Within HSE06 on r²SCAN geometries, an In atom (neighbours O at 2.04, 2.04, 2.11 and 2.22 Å; nearest metal Zn at 2.96 Å; 2.32 Å from the defect) at an O vacancy (charge +1; the missing O was bonded to 2 In and 1 Zn; nearest metals Zn at 1.8 Å, In at 2.2 Å, In at 2.3 Å, Zn at 3.2 Å and Zn at 3.3 Å) in amorphous In-Zn mixed oxide with a molar In-to-Zn ratio of 1:3 (remark: a learned potential made the glass; it may ionize in a larger cell; this form is never the stable one in HSE06) is found to have a s-channel spin population in the atom's projector augmented-wave sphere of 0.006 electrons, an atomic p spin population (PAW sphere) of 0.006 electrons and a l = 2 spin population in the atom's PAW augmentation sphere of 0.004 electrons.
Within HSE06 on r²SCAN geometries, an In atom (neighbours O at 2.06, 2.09, 2.09, 2.11 and 2.17 Å; nearest metal Ga at 2.99 Å; 3.77 Å from the defect) at interstitial H (charge 0; as H on metal; nearest metals Zn at 1.7 Å, Zn at 1.8 Å, In at 2.9 Å, In at 3.3 Å and In at 3.5 Å) in In-Ga-Zn oxide (amorphous, 2:1:2 metal atomic ratio) (remark: a learned potential made the glass; the structure isn't a minimum in HSE06; this form is never the stable one in HSE06) is found to have a s-channel spin population in the atom's projector augmented-wave sphere of -0.003 electrons, an atomic p spin population (PAW sphere) of -0.001 electrons and a l = 2 spin population in the atom's PAW augmentation sphere of 0.002 electrons.
Within HSE06 on r²SCAN geometries, an O atom (neighbours Ga at 1.83 Å (which has 4 O), Zn at 1.94 Å (4 O), In at 2.14 Å (5 O); H at 2.25 Å; 2.25 Å from the defect) at interstitial H (charge 0; as H on metal; nearest metals Zn at 1.7 Å, Ga at 2.1 Å, Zn at 2.8 Å, Ga at 3.2 Å and In at 3.4 Å) in amorphous InGaZnO<sub>4</sub> quenched at 3 K/ps (remark: a learned potential made the glass; this form is never the stable one in HSE06) is found to have a s-channel spin population in the atom's projector augmented-wave sphere of 0.010 electrons and an atomic p spin population (PAW sphere) of 0.120 electrons.
A Ga atom (neighbours O at 1.78, 1.82, 1.88 and 1.88 Å; nearest metal Ga at 2.98 Å; 4.59 Å from the defect) at an O vacancy (charge +1; the missing O was bonded to 2 Ga and 1 Zn; nearest metals Ga at 1.9 Å, Ga at 1.9 Å, Zn at 2.6 Å, Ga at 3.1 Å and Ga at 3.3 Å) in amorphous Ga-Zn mixed oxide with a molar Ga-to-Zn ratio of 5:1 was studied in DFT (r2SCAN) (remark: a learned potential made the glass; this form is never the stable one in HSE06), where its s-channel spin population in the atom's projector augmented-wave sphere equals 0.003 electrons, its atomic p spin population (PAW sphere) equals 0.005 electrons and its l = 2 spin population in the atom's PAW augmentation sphere equals 0.001 electrons.
Within HSE06 on r²SCAN geometries, an In atom (neighbours O at 2.10, 2.11, 2.11, 2.12 and 2.20 Å; nearest metal Zn at 3.00 Å; 5.31 Å from the defect) at an O vacancy holding one H (charge 0; as H on metal; the missing O was bonded to 3 Zn; nearest metals Zn at 1.6 Å, Zn at 1.7 Å, Zn at 2.8 Å, Zn at 3.1 Å and In at 3.2 Å) in amorphous In-Zn mixed oxide with a molar In-to-Zn ratio of 1:2 (remark: a learned potential made the glass; this form is never the stable one in HSE06) is found to have a s-channel spin population in the atom's projector augmented-wave sphere of 0.002 electrons, an atomic p spin population (PAW sphere) of 0.000 electrons and a l = 2 spin population in the atom's PAW augmentation sphere of 0.000 electrons.
An O atom (neighbours Ga at 1.85 Å (which has 4 O), Ga at 1.96 Å (5 O), In at 2.17 Å (4 O); 3.23 Å from the defect) at an O vacancy (charge +1; the missing O was bonded to 2 In and 2 Zn; nearest metals In at 2.0 Å, Zn at 2.1 Å, Zn at 2.3 Å, In at 2.8 Å and Zn at 3.2 Å) in In-Ga-Zn oxide (amorphous, 1:3:2 metal atomic ratio) was studied in LAK on r²SCAN geometries (remark: a learned potential made the glass; this form is never the stable one in HSE06), where its s-channel spin population in the atom's projector augmented-wave sphere equals 0.007 electrons and its atomic p spin population (PAW sphere) equals 0.086 electrons.
Within DFT (r2SCAN), an In atom (neighbours O at 2.10, 2.10, 2.12, 2.14 and 2.17 Å; nearest metal Ga at 3.26 Å; 4.43 Å from the defect) at an O vacancy (charge +1; the missing O was bonded to 3 Ga and 1 Zn; nearest metals Ga at 1.7 Å, Ga at 2.0 Å, Ga at 2.4 Å, Zn at 2.6 Å and Ga at 3.6 Å) in In-Ga-Zn oxide (amorphous, 1:4:1 metal atomic ratio) (remark: a learned potential made the glass; this form is never the stable one in HSE06) is found to have a s-channel spin population in the atom's projector augmented-wave sphere of 0.003 electrons, an atomic p spin population (PAW sphere) of 0.001 electrons and a l = 2 spin population in the atom's PAW augmentation sphere of 0.001 electrons.
An In atom (neighbours O at 2.09, 2.13, 2.19, 2.28, 2.36 and 2.38 Å; nearest metal In at 3.10 Å; 4.92 Å from the defect) at an O vacancy (charge +1; the missing O was bonded to 1 In and 2 Ga; nearest metals Ga at 1.7 Å, In at 2.1 Å, Ga at 2.1 Å, Ga at 3.2 Å and In at 3.2 Å) in amorphous In-Ga mixed oxide with a molar In-to-Ga ratio of 3:1 was studied in HSE06 on r²SCAN geometries (remark: a learned potential made the glass; this form is never the stable one in HSE06), where its s-channel spin population in the atom's projector augmented-wave sphere equals 0.003 electrons, its atomic p spin population (PAW sphere) equals 0.002 electrons and its l = 2 spin population in the atom's PAW augmentation sphere equals 0.000 electrons.